| Formula | Symmetry | System | Functional | Remark | Result |
|---|---|---|---|---|---|
| monoclinic benzene (C6H6) | P2_1/c, #14 | at 4 GPa | LDA | - | electron effective mass 0.89 m_e |
| AgAlGeS4 | C2 | - | PET-OMAD-S (machine-learned potential) | - | formation energy -0.5 eV/atom |
| SiSbTe3 | Cm, #8 | Cm order with 33% unlike pairs | HSE | - | density of states within about 0.4 eV of the Fermi level 0.358 states/eV per atom |
| C8H12O4 | P-1, #2 | at 8 GPa | r2SCAN+D3(BJ) | - | lowest optical phonon at the zone centre (negative if imaginary) 103.5 cm⁻¹ |
| GaSc4C2Sb | P-6m2, #187 | - | r²SCAN | - | lattice constant a 3.364 Å; lattice constant c 14.36 Å; density 4.667 g/cm³; mean distance to the nearest neighbour 2.477 Å |
| Ga5NAs2Sb2 | R3m, #160 | - | HSE | - | volume 23 Å³/atom |
| TcCsCl6 | R-3m, #166 | - | PET-MAD-S 1.6 (machine-learned potential) | - | lowest optical phonon at the zone centre (negative if imaginary) 23.77 cm⁻¹ |
| PbSr5Te6 | P-31m, #162 | - | PET-MAD-S 1.6 (machine-learned potential) | - | bulk modulus 36 GPa |
| CaMn2O5 | Pmmn | on the lattice of CaV2O5 | BEEF-vdW | - | density of states within about 0.4 eV of the Fermi level 0.173 states/eV per atom; spin polarisation near the Fermi level 73.39 %; largest spin moment on one atom 2.624 μB |
| ZrAg2MgSe4 | I-4, #82 | - | GGA-PBEsol | - | elastic constant C13 49.23 GPa; elastic constant C33 62.43 GPa; elastic constant C44 10.29 GPa; Poisson's ratio (Hill average) 0.423; longitudinal speed of sound in a polycrystal 3.563 km/s; transverse speed of sound in a polycrystal 1.304 km/s |
| C20H16Cl4Cu4As4 | P-1, #2 | - | r2SCAN+rVV10 | doubtful: it includes the strain energy of another functional's geometry | formation energy 0.0 eV/atom |
| Co2Cu3Ni3 | Pm | - | TASK | - | magnetic moment 0.7 μB/atom |
| InAu2Co2Sb | P-6m2, #187 | - | AM05 | - | magnetic moment 0.2 μB/atom |
| ScYN2 | C2/m, #12 | -3% uniaxial strain along [010] | LAK | - | calculated band gap 0.5 eV |
| TaNbPb2O6 | P4/mmm, #123 | at 12 GPa | rSCAN | - | density of states within about 0.2 eV of the Fermi level 0.392 states/eV per atom |
| Al2PtPdLu4 | Pmm2, #25 | - | r²SCAN | - | calculated band gap 0.0 eV |